{"formula": "tetragonal Sc₄Sb₂N", "sg": "I4/mmm", "xc": "DFT-r2SCAN", "first-neighbor distance r(Sc–N) [Å]": 2.17, "first-neighbor distance r(Sc–Sb) [Å]": 2.96}
{"formula": "BaMg2In3", "sg": "Cmcm", "xc": "DFT-r2SCAN", "Im ε_inter at ħω = 0.5 eV": 60, "Im ε_inter at ħω = 0.75 eV": 41, "Im ε_inter at ħω = 1 eV": 29, "Im ε_inter at ħω = 1.25 eV": 34, "Im ε_inter at ħω = 1.5 eV": 37, "Im ε_inter at ħω = 2 eV": 26}
{"formula": "triclinic C₁₄H₂₀O₆", "sg": "P1̄", "xc": "r2SCAN+rVV10", "C11 [GPa]": 19.3, "C12 [GPa]": 9.5, "C13 [GPa]": 9.0, "C22 [GPa]": 24.0, "C23 [GPa]": 4.7, "C33 [GPa]": 16.2}
{"formula": "baghdadite (Ca₃ZrSi₂O₉)", "xc": "DFT-r2SCAN", "mean Bader basin volume V_Bader of Ca [Å3]": 12.0, "mean Bader basin volume V_Bader of Zr [Å3]": 10.3, "mean Bader basin volume V_Bader of Si [Å3]": 2.8, "mean Bader basin volume V_Bader of O [Å3]": 16.0}
{"formula": "monoclinic Ag₈Au₂Sn", "sg": "C2/m", "xc": "DFT-r2SCAN", "principal EFG component Vzz at the Sn site [×10²¹ V/m²]": -3.61, "Sn quadrupolar asymmetry parameter ηQ": 0.28}
{"formula": "L12 FeNi3", "sg": "Pm-3m", "xc": "DFT-r2SCAN", "reflectivity at 450 nm [%]": 65, "reflectivity at 550 nm [%]": 67, "reflectivity at 633 nm [%]": 70, "reflectivity at 650 nm [%]": 70}
{"formula": "triclinic PbCu₂(SeO₃)₃", "sg": "P1̄", "xc": "r2SCAN+U", "first-neighbor distance r(Se–O) [Å]": 1.69, "first-neighbor distance r(Cu–O) [Å]": 1.93, "first-neighbor distance r(Pb–O) [Å]": 2.42}
{"formula": "monoclinic Ba₂GaBiO", "sg": "P2₁/m", "xc": "r2SCAN+rVV10", "G-modulus [GPa]": 20.1, "Young's modulus E [GPa]": 50.9, "Poisson ratio (ν)": 0.27, "ρ_calc [g/cc]": 6.14, "bulk modulus [GPa]": 35.5, "universal anisotropy": 0.76}